| compound | symmetry | experiment | theory | result |
|---|---|---|---|---|
| PbCl2 | Fm-3m | PbCl2 (Pnma): electronic permittivity = 4.5 (square of refractive index) | r2SCAN | r2SCAN-calculated ε$_{inf}$ 4.29 |
| CoCr2Se4 | C2/m | - | r2SCAN+rVV10 | volume 19 Å³ per atom |
| SrTa2F12 | P2/m | - | r2SCAN+rVV10 | E$_{f}$ -3.7 eV/atom |
| AgClF4 | I4/mcm | - | r2SCAN | E$_{f}$ -0.9 eV/atom |